{"formula": "rhombohedral Ti4C3Se", "sg": "R-3m", "xc": "r2SCAN", "mass density [g/cm3]": 5.37, "E_compound − E_competing phases [meV/atom]": 61, "crystal binding energy relative to isolated atoms [eV per atom]": 6.55, "electronic density of states at the Fermi level N(EF) [per eV per atom]": 0.33}